Calculated properties

Within RPBE, CuBSi (P63/mmc) is found to have a N(E) within ~0.2 eV of EF of 0.158 states/eV per atom.
Sc2AlBN4 (Cm) was studied in rev-vdW-DF2 (remark: doubtful: it includes the strain energy of another functional's geometry), where its heat of formation equals -1.4 eV per atom.
Within rSCAN, PbSi2C2Sn (P3m1, #156) (uniaxial strain ∥ [0001]: -2.4%) is found to have a N(E) within ~0.4 eV of EF of 0.234 states/eV per atom.
Pb2Ge3Si7 (Cm, #8) was studied in SevenNet-l3i5 (machine-learned potential), where its atomic volume equals 24 A^3/atom.
lithium indium telluride (LiInTe2) (R3m, #160) was studied in mBJ, where its CBM effective mass equals 0.15 m_e.
Within r2SCAN, Zr3HfO8 (R-3m, #166) is found to have a calculated E_gap of 4.0 eV.
Within PBE, divanadium hydride (V2H) (I41/amd, #141) ((100)-plane biaxial strain: +1%) is found to have an atomic volume of 10 A^3/atom.
Sn3Si7 (I-4m2, #119) (uniaxial strain ∥ [001]: -0.75%) was studied in PET-OMAD-S (machine-learned potential), where its E(ε) − E(0) equals 0.306 meV/atom and its longitudinal stress in uniaxial tension (+) or compression (−) equals -0.512 GPa.